Calculated properties

S adatom on Al(111), 2.0 S atoms/nm², most stable site by r²SCAN+rVV10 on rescaled rev-vdW-DF2 geometries (remark: the same calculation in rev-vdW-DF2 missed its lab check on pure metals) → E_ads(S) vs. H2S(g) − H2(g) (exothermic if < 0) -1.89 eV
InGaZnO4 (amorphous, low density, 5.24 g/cm³), O atom (bonded to 2 In and 2 Zn; 3.75 Å from the defect) at an O vacancy (charge 0; the missing O was bonded to 1 In, 1 Ga and 2 Zn; nearest metals Ga at 1.5 Å, In at 1.9 Å, Zn at 2.4 Å, Zn at 2.5 Å and Zn at 3.6 Å) by DFT-r2SCAN (remark: not checked against measurements; a learned potential made the glass; with the core hole its sign may differ) → O 1s XPS binding energy shift (initial-state approximation) referenced to the mean of all O sites in the defect-free film 0.14 eV, initial-state ΔBE(O 1s) vs. the same atom without the defect 0.02 eV